First-principles data

According to r²SCAN+U with the gap of HSE06, with independent particles, delafossite CuCrO2 has a k (film, λ = 193 nm) of 1.35 and a film refractive index at 193 nm of 2.02.
According to r2SCAN meta-GGA, perovskite-type ScRh3B has a λ⟨ω²⟩ (r2SCAN, with any SOC correction) of 190 meV² and an α²F-weighted log-average phonon energy from r2SCAN, including any correction for SOC of 17.2 meV.
At the r²SCAN's bands with HSE06's correction to the gap (with spin-orbit coupling) level, Be4 Se1 Te3 (space group P-43m) (temperature: 300, carriers: electrons, doping: 19) shows a calculated Eg^SOC of 2.42 eV.
According to r²SCAN with the coupling to phonons, Nb7B4C4 (space group Immm) has a γ (r2SCAN, with SOC correction if any) of 9.48 mJ/(mol K²).